Relaxed structures from a DFT study of interstitial O near the interface of amorphous HfO2 on amorphous InGaZn4O7

They can include metastable forms and reference structures, such as a clean host or a free molecule. Learned potentials proposed many of the starting structures, and made any amorphous part.

A periodic cell (Ga22Hf80In22O315Zn88, charge -2), relaxed in HSE06:
527
Lattice="11 11 0 -11 11 0 0 0 26.5684" pbc="T T T"
O -6.545 8.556 0.176
O 4.342 8.614 0.164
In 2.278 2.656 0.466
O 2.914 6.435 0.542
O -0.027 7.002 0.496
O -0.057 18.148 0.58
O 2.906 17.496 0.665
O 6.748 8.959 0.917
In 1.483 13.472 0.853
O -1.293 20.559 0.854
O -1.157 9.325 1
Zn 0.184 10.742 1.048
Zn -10.828 10.932 0.961
Zn -3.62 6.947 1.144
O -4.203 8.784 1.057
Zn -3.698 18.08 1.09
O 1.352 4.336 1.265
O -4.89 5.493 1.345
O -9.09 10.029 1.269
O -4.883 16.512 1.283
Zn 2.777 8.299 1.388
Zn -8.154 8.388 1.403
Zn 5.839 12.731 1.405
O 1.277 15.444 1.443
Zn -4.99 12.654 1.478
O 1.815 9.894 1.622
In -2.901 10.293 1.623
In 7.956 10.511 1.577
O 5.085 10.924 1.553
O -5.756 10.823 1.659
Zn 4.362 6.028 1.892
O -0.112 12.538 2.022
Zn 4.37 17.035 1.985
Zn -7.643 11.005 2.145
Zn -0.738 7.726 2.194
Zn 3.274 11.002 2.222
O -3.078 12.264 2.171
Zn -0.887 18.979 2.164
O -0.369 1.229 2.291
O 7.666 12.377 2.415
O -8.308 12.84 2.358
Zn 5.491 9.092 2.486
O 2.611 12.83 2.487
O -5.56 14.117 2.498
Zn -5.442 9.022 2.604
O 5.334 14.193 2.554
Zn -4.109 15.348 2.646
O -2.156 4.035 2.704
Zn -4.132 4.282 2.717
Ga -1.69 13.284 2.736
O -2.139 15.034 2.686
O -2.518 7.131 2.795
O -2.583 18.194 2.762
Ga -1.809 2.258 2.889
O -6.847 7.791 2.913
O 4.167 7.758 2.864
Zn 1.467 5.055 3.015
Zn 1.459 16.136 3.186
Zn 1.014 1.812 3.494
O 3.451 5.335 3.534
O 0.164 6.418 3.64
O -3.922 9.875 3.635
O 7.003 9.88 3.575
O 3.428 16.384 3.62
Zn 0.979 12.8 3.722
In -7.232 14.161 3.676
In 3.715 14.18 3.743
O 0.098 17.434 3.701
O -0.773 20.124 3.918
O -0.756 9.088 3.991
O -7.075 10.597 4.042
In -1.977 5.607 4.137
O 3.963 10.576 4.075
In -1.971 16.655 4.091
O 1.704 3.454 4.317
Zn 8.193 8.644 4.431
Zn -5.246 11.134 4.397
Zn 5.783 11.193 4.381
O 1.702 14.491 4.434
Zn -2.743 8.607 4.47
O -1.065 12.818 4.492
O -1.201 1.893 4.645
O -3.946 4.844 4.631
Ga 3.58 6.966 4.582
O 2.177 8.313 4.613
Zn 10.122 10.964 4.635
O -3.945 15.856 4.574
Ga 3.55 18.007 4.636
O 2.136 19.343 4.595
Zn -0.858 10.883 4.741
Ga 0.411 7.866 4.788
Ga 0.361 18.909 4.774
O -9.762 11.303 5.042
O -5.969 13.063 5.007
O 5.009 13.066 5.05
O 1.251 11.267 5.112
Ga -8.325 10.022 5.18
Ga 2.712 9.988 5.197
Zn -4.621 14.346 5.491
Zn 6.351 14.342 5.534
O -2.745 7.131 5.697
O -5.993 7.367 5.709
O 5.012 7.352 5.685
O -2.741 18.15 5.657
Zn 1.055 4.631 5.795
O -0.954 4.947 5.871
Zn 1.014 15.668 5.879
O -0.993 15.915 5.852
Zn -4.5 17.131 6.033
Zn -4.511 6.131 6.076
O -2.111 10.394 6.137
O 8.875 10.405 6.073
Zn -1.441 14.013 6.079
Zn -1.46 3.063 6.171
O 2.393 6.034 6.162
O 2.357 17.074 6.224
O -5.026 10.822 6.396
O 5.988 10.821 6.394
Ga 1.16 1.345 6.584
O 0.096 7.887 6.602
O 0.058 18.914 6.585
Zn -6.345 12.309 6.742
Ga 1.183 12.322 6.655
O -3.244 13.393 6.729
Zn -5.718 8.937 6.828
Zn 5.298 8.931 6.797
Zn 4.669 12.283 6.775
O 7.724 13.422 6.816
O 0.5 3.007 6.909
O -7.756 9.477 6.89
O 3.252 9.46 6.92
Ga -3.345 11.48 6.94
Ga 7.669 11.487 6.93
O 0.458 13.968 6.921
O -5.637 15.499 6.879
O 5.351 15.517 6.918
In -1.546 6.537 7.333
O -8.167 12.107 7.348
In -1.556 17.541 7.303
Zn -0.851 20.572 7.32
Zn 3.708 5.319 7.441
Zn -0.818 9.542 7.362
O 2.849 12.095 7.401
Zn 2.004 7.673 7.536
Zn 3.697 16.328 7.467
Zn 1.979 18.682 7.547
O 0.092 0.307 7.682
O 0.11 11.276 7.725
O -3.361 5.509 8.027
O -3.368 16.515 7.995
O -4.745 8.326 8.422
O 6.254 8.324 8.406
In -4.433 14.672 8.427
In 6.575 14.659 8.446
Ga -8.343 10.472 8.47
Ga 2.66 10.45 8.507
O -5.779 13.03 8.487
O 5.213 13.028 8.521
Zn 0.657 3.907 8.69
O -0.309 5.587 8.741
O -1.653 8.39 8.743
O 7.673 11.245 8.744
Zn 0.629 14.886 8.705
O -0.321 16.579 8.711
O -1.657 19.409 8.723
O 3.474 6.885 8.751
O -3.333 11.252 8.75
O 3.467 17.892 8.771
O 2.613 4.17 8.904
O 1.446 9.092 8.885
O 2.589 15.158 8.917
O 1.439 20.118 8.852
Zn -7.684 13.376 9.188
Zn 3.314 13.37 9.217
Ga 0.249 0.95 9.406
Ga 0.254 11.927 9.448
In -4.259 6.49 9.617
O 4.185 10.249 9.642
O -6.823 10.257 9.618
Zn -5.263 11.529 9.587
Zn 5.746 11.524 9.6
In -4.253 17.5 9.591
Zn -6.449 8.314 9.678
Zn 4.558 8.31 9.659
O -0.312 2.619 9.79
In -3.334 9.354 9.832
In 7.673 9.357 9.818
O -8.948 11.821 9.792
O 2.053 11.804 9.83
O -0.321 13.595 9.809
O -5.64 15.95 10.045
O 5.35 15.941 10.068
In -0.134 19.971 10.233
In -0.136 8.94 10.257
In 3.307 5.564 10.414
O -0.893 10.899 10.385
O 10.107 10.935 10.374
Zn -2.744 12.365 10.437
Zn 8.269 12.358 10.437
O -3.641 14.139 10.398
O 7.36 14.129 10.423
In 3.297 16.561 10.42
Ga -0.712 16.948 10.441
Ga -0.719 5.931 10.468
O -2.558 6.116 10.883
O -4.785 8.045 10.925
O 6.227 8.047 10.912
O -2.552 17.131 10.856
O -6.946 13.165 11.036
O 0.502 18.18 11.03
O 0.489 7.163 11.085
O -4.102 11.031 11.093
O 6.912 11.028 11.101
O 4.048 13.148 11.069
Zn -5.437 14.398 11.372
Zn 5.561 14.384 11.381
O -2.039 8.895 11.494
In -7.659 11.053 11.534
O -2.025 19.908 11.479
Zn -2.555 4.273 11.633
O -7.267 7.335 11.582
O 3.743 7.342 11.574
In 3.354 11.041 11.561
Zn -2.551 15.286 11.602
O -0.534 4.572 11.713
O -0.526 15.585 11.687
Zn -0.24 2.634 11.75
Zn -0.243 13.644 11.767
O -9.414 9.94 11.946
O 1.607 9.928 11.986
O 2.427 4.762 12.149
Zn 2.028 8.059 12.11
O 2.419 15.741 12.147
Zn 2.016 19.073 12.084
Zn -1.536 10.643 12.254
Zn 9.463 10.647 12.257
O -1.914 12.618 12.301
O 9.087 12.62 12.318
Zn 2.748 2.753 12.395
Zn 2.739 13.735 12.418
Zn -2.707 7.404 12.529
Zn -2.705 18.418 12.505
Ga -5.829 8.025 12.588
Ga 5.183 8.034 12.573
O -6.252 9.829 12.601
O 4.771 9.831 12.618
O 1.038 1.911 12.954
Zn -4.59 10.845 12.954
Zn 6.434 10.837 12.967
O 1.025 12.904 12.977
Zn 0.584 5.502 13.066
Zn 0.59 16.497 13.052
O -5.842 15.05 13.199
O 5.155 15.024 13.21
O -4.465 7.025 13.404
O 6.542 7.061 13.406
O -7.253 12.01 13.442
O 3.734 11.988 13.486
O -2.799 15.129 13.519
O -2.802 4.116 13.555
O 1.468 7.171 13.731
Zn -9.944 10.91 13.689
Zn 1.075 10.895 13.72
O 1.449 18.176 13.696
Zn 3.489 5.026 13.82
O 6.557 12.648 13.832
O -4.435 12.664 13.803
Zn 3.492 16.006 13.799
O -1.441 17.695 13.846
O -1.435 6.671 13.871
O -0.774 9.985 13.894
Ga -2.705 13.309 13.881
Ga 8.288 13.291 13.9
O -0.787 20.997 13.905
Zn -4.489 5.104 13.981
Zn -4.476 16.129 13.951
Zn -0.234 8.123 14.318
O -3.802 9.597 14.259
O 7.217 9.622 14.302
Zn -0.243 19.138 14.317
O 2.945 3.2 14.405
O 2.931 14.19 14.433
O -0.06 4.304 14.613
O -6.481 8.156 14.601
O 4.52 8.18 14.638
Zn -6.922 10.308 14.563
Zn 4.097 10.298 14.605
O -0.045 15.317 14.606
Hf -6.18 13.266 14.693
Hf 4.813 13.254 14.716
O -8.784 9.754 14.869
O 2.226 9.762 14.93
Hf 1.117 2.714 14.999
Hf 1.094 13.702 15.008
O -1.628 12.575 15.178
O 9.317 12.552 15.225
Hf -1.725 5.252 15.333
Hf -1.71 16.285 15.315
Hf 2.598 7.747 15.417
Hf -2.234 10.323 15.381
Hf 8.787 10.338 15.438
Hf 2.583 18.738 15.373
O 3.07 5.785 15.546
Hf -4.468 7.864 15.502
Hf 6.554 7.886 15.519
O 3.062 16.775 15.506
O -3.721 5.922 15.61
O -10.026 11.862 15.554
O 0.979 11.854 15.595
O -3.717 16.925 15.588
O -6.232 11.699 15.99
O 4.783 11.718 16.046
O 0.653 7.952 16.126
O -2.512 8.357 16.095
O -5.938 14.792 16.074
O 5.067 14.802 16.072
O 0.656 18.933 16.109
O -2.862 3.767 16.214
O -2.799 14.774 16.186
O -2.513 19.372 16.156
O -3.465 11.506 16.466
O 7.559 11.462 16.606
O -0.746 10.001 16.655
O -0.696 20.99 16.67
O 1.828 3.345 16.782
Hf -9.646 10.282 16.844
O 1.814 14.313 16.813
Hf 1.321 10.287 16.885
O -5.595 6.606 16.998
O 5.423 6.616 16.998
O -5.128 9.133 16.951
O 5.871 9.152 16.975
O -1.181 6.023 17.103
O -8.051 8.776 17.116
O -1.177 17.044 17.068
Hf 3.395 4.652 17.241
O 2.927 8.758 17.196
Hf -2.255 13.085 17.208
Hf 3.348 15.649 17.197
Hf 8.715 13.112 17.277
Hf -4.402 4.75 17.395
Hf -4.374 15.751 17.369
Hf -0.873 8.021 17.474
Hf -0.826 19.018 17.518
Hf -5.146 11.098 17.631
Hf 5.854 11.128 17.699
O -0.773 3.495 17.945
O -9.044 11.735 18.014
O -0.743 14.533 18.02
O 1.933 11.712 18.093
Hf -6.514 7.946 18.162
Hf 4.539 7.963 18.175
O -0.863 1.037 18.323
O -0.834 12.046 18.283
O -3.757 13.887 18.279
O 7.266 13.957 18.399
O 2.977 17.278 18.358
Hf 0.912 2.32 18.495
O 3.045 6.281 18.458
Hf 0.884 13.319 18.531
O -6.047 15.334 18.544
O 4.883 15.316 18.519
O 0.382 9.344 18.636
O 0.531 20.299 18.614
O -3.274 16.839 18.711
O -3.29 5.862 18.765
O -2.247 8.642 18.894
O -6.283 9.904 18.917
O -3.466 11.331 18.904
O 4.753 9.916 18.965
O -2.159 19.724 18.983
O 2.427 3.799 19.104
O 7.489 11.411 19.084
O -5.919 12.509 19.148
Hf -1.364 5.105 19.162
O 5.052 12.532 19.195
O 2.312 14.853 19.183
Hf -1.405 16.136 19.167
O 0.183 17.744 19.213
O 0.253 6.796 19.301
Hf -1.66 10.603 19.553
Hf 9.318 10.697 19.654
O -5.385 7.432 19.822
O 5.665 7.482 19.852
Hf 1.831 5.618 20.141
Hf -6.799 14.244 20.114
Hf 4.176 14.263 20.1
Hf 1.796 16.715 20.103
Hf -3.772 13.027 20.248
Hf -3.322 7.604 20.251
O -2.317 14.635 20.295
O 0.728 1.819 20.43
O -2.252 3.671 20.435
O 0.16 4.407 20.37
Hf 7.697 7.757 20.353
Hf 1.06 8.773 20.41
Hf 7.245 13.078 20.447
Hf 1.112 19.927 20.437
Hf -6.63 11.004 20.518
O 0.589 13.035 20.523
O 2.4 10.296 20.608
O -8.594 10.412 20.638
Hf 4.353 11.012 20.558
O 2.699 18.604 20.657
O -2.033 12.119 20.808
O -0.06 15.715 20.77
O 2.626 7.507 20.916
O -1.963 6.356 20.959
O -0.14 10.348 21.025
O 9.03 12.226 20.95
O -2.035 17.428 20.992
O 3.292 12.699 21.149
O -5.073 14.409 21.085
O 5.879 14.518 21.109
O -0.178 21.365 21.079
O -2.616 9.463 21.238
O -4.762 11.467 21.246
O -7.579 12.702 21.215
O 3.498 15.995 21.199
O 3.418 4.821 21.314
O 8.287 9.597 21.322
Hf -0.728 2.811 21.476
O 6.126 11.577 21.453
Hf -1.073 13.757 21.61
Hf -6.35 7.431 21.659
Hf 4.734 7.37 21.712
O -6.257 9.464 21.84
O 4.76 9.461 21.826
Hf 1.538 11.748 21.816
O -0.042 7.928 22.035
Hf -9.337 11.835 22.021
O -4.278 7.95 22.121
O -0.022 19.058 22.096
O 6.726 8 22.215
O 1.217 5.751 22.344
O 1.377 16.99 22.356
Hf -0.77 16.929 22.511
O 5.775 5.869 22.621
Hf -4.318 10.055 22.581
O -3.066 13.634 22.607
O 1.359 2.935 22.653
O -5.377 5.934 22.681
Hf -1.002 6.07 22.729
Hf 6.562 10.069 22.742
O 7.573 13.484 22.766
Hf -1.028 9.769 22.852
Hf 9.882 9.992 22.926
O 1.392 9.704 22.983
O -0.163 12.189 22.969
O 1.723 14.25 23.015
Hf -4.512 15.02 22.98
Hf 6.443 15.094 23.038
O -0.205 1.09 23.057
O -0.854 4.01 23.127
O -9.337 9.86 23.07
Hf 2.626 4.312 23.228
O -0.696 14.976 23.213
Hf 2.904 15.709 23.154
Hf 1.654 7.596 23.349
O 3.699 7.58 23.39
O 3.527 18.344 23.368
O -2.902 5.48 23.465
O -2.633 10.815 23.479
O -6.51 14.415 23.535
O -2.735 16.471 23.54
Hf 1.519 18.812 23.492
O 8.224 10.92 23.629
O -2.077 8.026 23.717
O 2.416 11.902 23.7
O 4.555 14.495 23.666
O -5.083 11.603 23.836
O -8.28 12.047 23.841
O -2.144 19.324 23.826
Hf -4.033 7.114 24.064
Hf -3.874 18.098 24.138
O 5.648 11.578 24.262
O 0.008 6.763 24.496
O -4.928 8.907 24.474
O 6.052 8.915 24.541
Hf 0.452 13.523 24.517
O -0.018 17.785 24.512
Hf 0.009 2.673 24.561
O 2.451 5.886 24.62
Hf 7.618 12.553 24.701
O -0.325 9.674 24.82
Hf -3.259 12.248 24.825
Hf -6.51 12.695 24.768
Hf 3.972 12.841 24.826
O -0.17 20.742 24.791
Hf 1.756 10.409 24.936
Zn -2.007 15.084 24.853
O 2.443 16.685 24.89
O -4.079 14.448 24.955
O 1.75 3.623 25.14
Hf -9.032 10.557 25.061
O 7.092 14.627 25.081
O 2.115 8.443 25.208
O -1.555 13.163 25.16
O -5.45 6.116 25.267
O 5.6 6.157 25.25
O 2.189 19.498 25.292
O -1.609 1.911 25.358
Zn -2.35 4.768 25.378
Hf 3.915 7.215 25.426
Hf -7.138 7.185 25.482
O 2.313 13.873 25.576
Hf -1.144 8.072 25.702
O -7.149 10.945 25.742
O -0.082 15.152 25.732
Hf -1.141 19.167 25.669
O -0.577 4.353 25.763
O 3.57 11.01 25.775
O -2.785 6.795 25.897
O -2.795 18.047 25.934
O 0.767 11.861 26.037
O 1.042 1.142 26.074
Hf 5.48 10.187 26.09
O -3.19 10.605 26.078
Hf 1.049 5.509 26.177
Hf -5.261 10.078 26.214
O -4.937 12.287 26.156
Zn -5.327 15.385 26.218
O -6.827 14.045 26.299
Zn 5.706 15.366 26.316
O 7.129 11.447 26.398
O 4.985 13.564 26.38
Hf 1.038 16.65 26.401
